First-principles data

Crystal; Space group; Case; Theory; Remark; Isotropic ¹⁷⁵Lu hyperfine coupling a [MHz]; Axial ¹⁷⁵Lu hyperfine coupling b (A∥ = a + 2b) [MHz]
monoclinic HfO2; P21/c; F on O's site next to Lu on Hf's site, charge +1, spin 1/2, on the O site with 3 Hf at a mean 2.08 Å, about C1 symmetry, nucleus: Lu with 6 O at 2.14 to 2.38 Å and 1 F at 2.22 Å, part of the defect, 2.38 Å from the atom with the most spin; r²SCAN on HSE06 geometries; the isotropic part lacks core polarization; -11.9; 6.95